breakdown of Al(CH3)F already adsorbed on rhodium (100) into AlF* and CH3* was studied in harmonic transition-state theory on RPBE//rev-vdW-DF2 (remark: no saddle was found on the path), where its log10 k_f(200 °C) in s⁻¹ equals 12.9, its log10 k_f(300 °C) in s⁻¹ equals 13.0, its log10 k_f(400 °C) in s⁻¹ equals 13.0 and its log10 of the site-normalized backward rate constant in s⁻¹ at unit coverages, 300 °C equals 7.6.
Within harmonic transition-state theory on rev-vdW-DF2, MoOF4* → MoF4* + O* on Mo(110) already carrying 14.3 × 10¹⁴ Al adatoms/cm² (A = 1.12 nm²) (remark: this method missed its lab check on clean surfaces' barriers; an adsorbed state may be short-lived; it may split as it lands; the barrier may be far too high, as the path may not begin at the reactant's lowest pose; the barrier may be far too high, as the top wasn't joined to the reactant; no saddle, as the path falls straight to the products; may be too fast, as any rise to the separated fragments isn't counted) is found to have a log10 k_f(200 °C) in s⁻¹ of 8.0, a log10 k_f(300 °C) in s⁻¹ of 8.7 and a log10 k_f(400 °C) in s⁻¹ of 9.2.
Within harmonic transition-state theory on rev-vdW-DF2, the reaction acac* + NH3* → Hacac* + NH2* on Ir(100) (Hacac: acetylacetone (enol), acac: acetylacetonate) (remark: this method missed its lab check on barriers) is found to have a log₁₀(k_1/s⁻¹), forward step, per site with θ = 1 for each adsorbed reactant, T = 200 °C of 1.8, a log₁₀(k_1/s⁻¹), forward step, per site with θ = 1 for each adsorbed reactant, T = 300 °C of 3.6, a log₁₀(k_1/s⁻¹), forward step, per site with θ = 1 for each adsorbed reactant, T = 400 °C of 4.8 and a log10 of the site-normalized backward rate constant in s⁻¹ at unit coverages, 300 °C of 3.2.
the reaction CH3CH2I* → C2H5* + I* on Ru(0001) precovered with 1.3 DMBD per nm² (1.59 nm² cell, dmbd: 2,3-dimethylbutadiene) was studied in harmonic transition-state theory on optB88-vdW//rev-vdW-DF2 (remark: the same calculation in rev-vdW-DF2 missed its lab check on clean surfaces' barriers; further bonds break past the saddle), where its log10 k_f(200 °C) in s⁻¹ equals 11.9, its log10 k_f(300 °C) in s⁻¹ equals 12.1, its log10 k_f(400 °C) in s⁻¹ equals 12.2 and its log10 of the site-normalized backward rate constant in s⁻¹ at unit coverages, 300 °C equals 0.2.